Calculations on an O atom (bonded to 3 Ga; 2.80 Å from the defect) at an O vacancy holding one H (charge +1; as H on metal; the missing O was bonded to 2 Ga and 2 Zn; nearest metals Zn at 1.6 Å, Zn at 2.2 Å, Ga at 2.3 Å, Ga at 2.6 Å and Ga at 3.5 Å) in amorphous InGaZnO4 quenched at 3 K/ps with r2SCAN (remark: not checked against measurements; a learned potential made the glass; without the cell's charged background, about 0.2 eV higher per unit of positive charge; with the core hole its sign may differ) yield an O 1s XPS binding energy shift (initial-state approximation) referenced to the mean of all O sites in the defect-free film of 0.64 eV and an initial-state ΔBE(O 1s) vs. the same atom without the defect of -0.07 eV.